We ran RPBE//rev-vdW-DF2 on the reaction Mo(CH3)Cp2Cl* → MoCp2Cl* + CH3* on Mo(110) (remark: this method puts whole depositions too far uphill) and found that its reaction energy with each species adsorbed separately is -0.44 eV.
When the reaction [C5H7O2]* + HfCp(NMe2)3 → NMe2* + [C5H7O2]Hf(C5H5)(NMe2)2* (HfCp(NMe2)3 = (cyclopentadienyl)tris(dimethylamido)hafnium) at a full inhibitor layer of acetylacetone (enol) (bound by Hacac → C5H7O2* + ½ H2; 2.7 per nm²), less one molecule per cell, on pristine Cu(111) (1.48 nm² of surface per supercell) is calculated with r2SCAN+rVV10 (remark: not checked against measurements; a product has no bond to the surface, and might desorb), the ΔE_rxn (separated reactants → adsorbed products) is -1.59 eV.